Relaxed structures from a DFT study of a free-standing (101) film of 8 cation layers cut from monoclinic (P21/c) ZrO2; with 3 H2O taken up on each face per 42 Å² cell

They can include metastable forms, forms that only their symmetry keeps from distorting, and reference structures, such as a clean host or a free molecule. Many lattices were held, and may come from another functional. Learned potentials proposed many of the starting structures, and made any amorphous part.

A film (12 H, 38 O and 16 Zr atoms), relaxed in r2SCAN+rVV10:
66
Lattice="5.2336 0 0 0 7.9328 0 0 0 31.3" pbc="T T F"
H 0.119 7.508 6.983
H 5.227 3.781 7.274
H 0.769 6.169 7.5
O 0.807 7.151 7.557
O 0.405 4.345 7.933
H 3.412 0.822 8.111
O 4.304 1.171 8.237
H 1.524 2.274 8.658
H 3.882 2.475 9.131
O 1.589 1.591 9.338
O 3.937 6.482 9.555
Zr 0.141 0.075 9.676
O 3.682 3.162 9.838
Zr 5.064 4.787 9.842
O 1.262 6.301 10.067
O 3.961 0.597 11.143
O 1.045 3.707 11.129
Zr 2.426 2.257 11.323
Zr 2.814 6.687 11.401
O 1.301 0.491 11.59
O 4.132 5.133 11.73
O 3.886 2.613 12.838
O 1.592 5.742 12.841
Zr 5.022 0.817 13.133
Zr 0.219 4.272 13.084
O 1.339 2.471 13.344
O 3.574 7.327 13.353
O 0.956 7.767 14.52
O 3.955 4.677 14.565
Zr 2.391 6.335 14.739
Zr 2.832 2.866 14.844
O 4.305 1.471 15.064
O 1.281 4.508 15.061
O 1.689 1.851 16.235
O 3.898 6.747 16.238
Zr 0.217 0.456 16.454
Zr 5.007 4.92 16.56
O 1.339 6.577 16.733
O 3.575 3.486 16.779
O 0.957 3.924 17.945
O 3.957 0.849 17.955
Zr 2.408 2.503 18.166
Zr 2.836 6.982 18.215
O 1.271 0.707 18.461
O 4.212 5.513 18.458
O 1.517 6.118 19.569
O 3.919 2.828 19.71
Zr 0.199 4.563 19.898
Zr 5.043 1.062 19.975
O 1.346 2.72 20.156
O 3.663 7.544 20.17
O 3.88 4.948 21.23
O 1.067 0.154 21.459
Zr 2.45 6.463 21.457
Zr 2.76 3.242 21.623
O 1.323 4.769 21.744
O 4.209 1.726 21.961
H 1.267 0.84 22.166
H 4.143 1.043 22.64
O 1.69 2.145 23.062
H 0.798 2.493 23.189
O 3.025 6.906 23.366
O 3.427 4.1 23.741
H 3.389 5.082 23.799
H 2.615 7.471 24.025
H 2.74 3.743 24.317

A film (12 H, 38 O and 16 Zr atoms), relaxed in r2SCAN+rVV10:
66
Lattice="5.2336 0 0 0 7.9328 0 0 0 31" pbc="T T F"
H 1.003 4.339 7.01
H 4.704 1.511 7.147
H 2.432 0.299 7.46
O 1.758 7.525 7.521
O 4.263 1.023 7.849
O 0.549 3.952 7.76
H 2.284 6.813 7.929
H 1.305 2.472 8.481
H 3.787 2.466 8.807
O 1.44 1.739 9.119
O 3.944 6.434 9.16
Zr 0.161 0.077 9.32
O 3.667 3.135 9.528
Zr 5.068 4.747 9.502
O 1.245 6.28 9.744
O 3.96 0.569 10.786
O 1.053 3.746 10.847
Zr 2.39 2.244 11.017
Zr 2.817 6.668 11.076
O 1.305 0.459 11.276
O 4.137 5.137 11.397
O 3.892 2.602 12.512
O 1.593 5.752 12.524
Zr 5.019 0.805 12.803
Zr 0.221 4.273 12.761
O 1.337 2.46 13.021
O 3.576 7.319 13.021
O 3.949 4.672 14.241
O 0.958 7.766 14.198
Zr 2.39 6.332 14.418
Zr 2.837 2.857 14.519
O 4.299 1.454 14.737
O 1.281 4.503 14.735
O 1.685 1.85 15.91
O 3.902 6.739 15.915
Zr 0.219 0.449 16.128
Zr 5.009 4.912 16.236
O 1.342 6.571 16.409
O 3.584 3.471 16.452
O 3.959 0.84 17.631
O 0.966 3.921 17.621
Zr 2.411 2.495 17.839
Zr 2.839 6.973 17.893
O 1.275 0.7 18.135
O 4.212 5.5 18.134
O 1.518 6.113 19.246
O 3.924 2.82 19.384
Zr 5.048 1.053 19.65
Zr 0.204 4.555 19.573
O 1.351 2.712 19.83
O 3.669 7.535 19.846
O 3.884 4.94 20.904
O 1.073 0.147 21.133
Zr 2.454 6.455 21.134
Zr 2.765 3.233 21.297
O 1.328 4.76 21.419
O 4.215 1.719 21.635
H 1.272 0.833 21.841
H 4.15 1.036 22.315
O 1.697 2.137 22.739
H 0.805 2.486 22.867
O 3.03 6.898 23.042
O 3.436 4.09 23.413
H 3.399 5.072 23.472
H 2.623 7.462 23.703
H 2.75 3.732 23.99

A film (12 H, 38 O and 16 Zr atoms), relaxed in r2SCAN+rVV10:
66
Lattice="5.2336 0 0 0 7.9328 0 0 0 30.9" pbc="T T F"
H 0.126 7.5 6.988
H 0.005 3.765 7.283
H 0.776 6.163 7.508
O 0.811 7.144 7.567
O 0.409 4.334 7.942
H 3.419 0.825 8.12
O 4.312 1.171 8.246
H 1.53 2.267 8.67
H 3.885 2.475 9.144
O 1.598 1.581 9.346
O 3.941 6.478 9.562
Zr 0.144 0.069 9.684
Zr 5.068 4.782 9.85
O 3.682 3.161 9.851
O 1.267 6.294 10.074
O 1.043 3.694 11.136
O 3.963 0.592 11.152
Zr 2.426 2.247 11.333
Zr 2.815 6.682 11.409
O 1.3 0.48 11.599
O 4.143 5.138 11.741
O 3.887 2.608 12.846
O 1.604 5.722 12.846
Zr 5.023 0.811 13.143
Zr 0.22 4.261 13.09
O 1.342 2.457 13.35
O 3.558 7.338 13.365
O 0.935 7.734 14.526
O 3.954 4.673 14.568
Zr 2.391 6.322 14.746
Zr 2.832 2.857 14.851
O 4.325 1.484 15.078
O 1.277 4.492 15.068
O 1.708 1.808 16.232
O 3.896 6.741 16.241
Zr 0.213 0.435 16.463
Zr 5.006 4.913 16.562
O 1.346 6.558 16.745
O 3.54 3.511 16.787
O 0.92 3.877 17.942
O 3.955 0.838 17.959
Zr 2.4 2.484 18.16
Zr 2.835 6.974 18.23
O 1.26 0.684 18.475
O 4.258 5.551 18.471
O 1.566 6.055 19.574
O 3.891 2.824 19.667
Zr 0.208 4.548 19.894
Zr 5.04 1.075 19.982
O 1.355 2.704 20.162
O 3.617 7.604 20.217
O 3.881 4.942 21.185
O 1.03 0.092 21.458
Zr 2.457 6.453 21.494
Zr 2.777 3.23 21.611
O 1.341 4.758 21.781
O 4.411 1.944 21.956
H 1.25 0.733 22.188
H 5.142 1.997 22.605
O 1.642 2.112 23.003
O 2.991 6.703 23.441
H 4.585 4.117 23.509
O 3.638 4.05 23.71
H 3.371 5.003 23.793
H 1.991 2.021 23.892
H 3.54 7.33 23.912

A film (12 H, 38 O and 16 Zr atoms), relaxed in r2SCAN+rVV10:
66
Lattice="5.2336 0 0 0 7.9328 0 0 0 30.5" pbc="T T F"
H 4.617 1.273 7.013
H 0.901 3.899 6.983
H 0.764 6.235 7.116
O 1.031 7.188 7.199
H 1.977 7.122 7.398
O 0.384 4.54 7.47
O 4.274 1.196 7.907
H 2.545 1.304 8.307
H 3.88 2.579 8.72
O 1.812 1.358 8.954
O 3.972 6.483 9.129
Zr 0.175 0.077 9.299
Zr 5.089 4.788 9.417
O 3.661 3.217 9.453
O 1.281 6.298 9.723
O 3.989 0.604 10.749
O 1.014 3.63 10.691
Zr 2.44 2.23 10.928
Zr 2.84 6.693 11.015
O 1.291 0.48 11.244
O 4.208 5.193 11.339
O 3.895 2.624 12.436
O 1.667 5.678 12.437
Zr 0.238 4.262 12.678
Zr 5.036 0.822 12.753
O 1.359 2.463 12.948
O 3.542 7.376 12.971
O 0.923 7.703 14.121
O 3.982 4.683 14.16
Zr 2.411 6.321 14.347
Zr 2.848 2.869 14.444
O 4.363 1.516 14.684
O 1.296 4.491 14.666
O 1.746 1.789 15.82
O 3.913 6.747 15.838
Zr 0.232 0.436 16.059
Zr 5.027 4.917 16.157
O 1.366 6.554 16.343
O 3.54 3.535 16.382
O 0.925 3.861 17.533
O 3.977 0.843 17.555
Zr 2.421 2.483 17.752
Zr 2.855 6.976 17.825
O 1.28 0.681 18.069
O 4.286 5.56 18.067
O 1.593 6.045 19.165
O 3.909 2.825 19.261
Zr 0.225 4.545 19.488
Zr 5.058 1.075 19.575
O 1.374 2.702 19.754
O 3.633 7.607 19.812
O 3.9 4.94 20.779
O 1.046 0.087 21.05
Zr 2.475 6.45 21.087
Zr 2.793 3.228 21.205
O 1.357 4.755 21.375
O 4.43 1.945 21.549
H 1.265 0.726 21.782
H 5.162 1.999 22.197
O 1.66 2.109 22.598
O 3.005 6.699 23.034
H 4.6 4.117 23.102
O 3.653 4.05 23.304
H 3.387 5.004 23.387
H 2.003 2.028 23.49
H 3.528 7.339 23.517

A film (12 H, 38 O and 16 Zr atoms), relaxed in r2SCAN+rVV10:
66
Lattice="5.2336 0 0 0 7.9328 0 0 0 30.8" pbc="T T F"
H 5.136 4.125 6.986
H 4.688 1.279 7.313
H 0.698 6.252 7.408
O 0.999 7.198 7.485
O 0.267 4.594 7.736
H 1.943 7.103 7.686
O 4.293 1.218 8.186
H 2.503 1.344 8.569
H 3.88 2.576 9.01
O 1.816 1.343 9.26
O 3.95 6.509 9.44
Zr 0.158 0.085 9.592
O 3.655 3.216 9.739
Zr 5.073 4.799 9.72
O 1.269 6.293 9.994
O 3.982 0.615 11.05
O 1.006 3.634 10.983
Zr 2.433 2.235 11.216
Zr 2.824 6.703 11.302
O 1.282 0.479 11.535
O 4.18 5.18 11.618
O 3.881 2.626 12.73
O 1.643 5.688 12.723
Zr 5.024 0.825 13.044
Zr 0.224 4.263 12.968
O 1.345 2.466 13.239
O 3.539 7.366 13.258
O 3.967 4.685 14.449
O 0.917 7.712 14.413
Zr 2.396 6.323 14.635
Zr 2.834 2.871 14.736
O 4.344 1.512 14.974
O 1.282 4.495 14.955
O 1.728 1.797 16.112
O 3.898 6.749 16.127
Zr 0.219 0.438 16.35
Zr 5.012 4.92 16.447
O 1.352 6.557 16.634
O 3.53 3.534 16.672
O 3.963 0.844 17.845
O 0.914 3.867 17.823
Zr 2.407 2.486 18.043
Zr 2.842 6.979 18.115
O 1.267 0.684 18.359
O 4.272 5.562 18.357
O 1.579 6.05 19.457
O 3.897 2.827 19.551
Zr 0.214 4.548 19.778
Zr 5.046 1.076 19.867
O 1.362 2.704 20.044
O 3.622 7.609 20.103
O 3.888 4.943 21.069
O 1.037 0.091 21.341
Zr 2.464 6.452 21.378
Zr 2.783 3.23 21.494
O 1.346 4.757 21.665
O 4.42 1.948 21.84
H 1.255 0.73 22.073
H 5.151 2.001 22.488
O 1.649 2.111 22.887
O 2.993 6.699 23.326
H 4.591 4.121 23.387
O 3.646 4.051 23.592
H 3.378 5.004 23.678
H 1.993 2.031 23.78
H 3.51 7.341 23.814

A film (12 H, 38 O and 16 Zr atoms), relaxed in r2SCAN+rVV10:
66
Lattice="5.2336 0 0 0 7.9328 0 0 0 31.1" pbc="T T F"
H 0.125 3.992 7.018
H 4.636 1.22 7.302
H 0.7 6.242 7.412
O 0.995 7.189 7.496
H 1.937 7.094 7.707
O 0.285 4.574 7.76
O 4.274 1.204 8.191
H 2.502 1.325 8.588
H 3.859 2.581 9.011
O 1.802 1.342 9.268
O 3.938 6.503 9.447
Zr 0.145 0.083 9.603
O 3.644 3.211 9.749
Zr 5.059 4.797 9.726
O 1.252 6.295 10.011
O 0.992 3.634 10.993
O 3.967 0.611 11.059
Zr 2.417 2.234 11.226
Zr 2.809 6.7 11.314
O 1.267 0.48 11.547
O 4.164 5.177 11.628
O 3.865 2.625 12.739
O 1.627 5.689 12.735
Zr 0.207 4.264 12.977
Zr 5.007 0.825 13.054
O 1.327 2.468 13.25
O 3.525 7.363 13.268
O 0.903 7.715 14.424
O 3.951 4.685 14.459
Zr 2.38 6.324 14.647
Zr 2.817 2.872 14.745
O 4.323 1.508 14.983
O 1.266 4.497 14.966
O 1.706 1.805 16.123
O 3.882 6.749 16.139
Zr 0.201 0.441 16.36
Zr 4.997 4.922 16.459
O 1.335 6.56 16.645
O 3.522 3.529 16.681
O 0.909 3.881 17.837
O 3.945 0.845 17.854
Zr 2.394 2.488 18.052
Zr 2.825 6.982 18.127
O 1.251 0.687 18.367
O 4.247 5.557 18.37
O 1.55 6.068 19.477
O 3.887 2.83 19.56
Zr 0.196 4.544 19.79
Zr 5.036 1.076 19.88
O 1.353 2.701 20.046
O 3.613 7.609 20.111
O 3.872 4.947 21.093
O 1.031 0.099 21.356
Zr 2.447 6.447 21.38
Zr 2.764 3.227 21.503
O 1.325 4.743 21.659
O 4.42 1.967 21.839
H 1.244 0.728 22.095
H 5.12 1.984 22.518
O 1.657 2.109 22.916
O 2.917 6.673 23.343
H 4.56 4.146 23.398
O 3.618 4.055 23.61
H 3.326 5.003 23.693
H 2.016 2.096 23.807
H 2.777 7.262 24.082
